First-principles data

| compound | system | method | remark | result |
|---|---|---|---|---|
| *CoO(CH2CHCH2) → *Co(CH2CHCH2) + *O over Co(0001) | - | rev-vdW-DF2 | - | Co-O distance in the transition state (breaking bond) 2.60 Å; magnitude of the transition state's imaginary frequency (rigid slab) 82 cm-1; net Bader charge on the adsorbate in the transition state -1.09 e; zero-point correction to the forward barrier -0.02 eV |
| reaction Co(acac)* + H* → Co* + Hacac* on Co/Si-terminated CoSi(100) | Hacac: acetylacetone (enol), acac: acetylacetonate | rev-vdW-DF2 | the saddle is only one stage's, and another may be higher; DFT didn't follow the whole path | Co-O distance in the transition state (breaking bond) 2.06 Å; O-H distance in the transition state (forming bond) 0.98 Å; magnitude of the transition state's imaginary frequency (rigid slab) 70 cm-1; net Bader charge on the adsorbate in the transition state -1.10 e; zero-point correction to the forward barrier 0.11 eV |
| decomposition of surface-bound Co(NO) to Co* and NO* on Si-terminated CoSi2 (111) | - | rev-vdW-DF2 | an earlier saddle may be higher | Co-O distance in the transition state (breaking bond) 2.27 Å; magnitude of the transition state's imaginary frequency (rigid slab) 16 cm-1; net Bader charge on the adsorbate in the transition state -1.09 e; zero-point correction to the forward barrier -0.05 eV |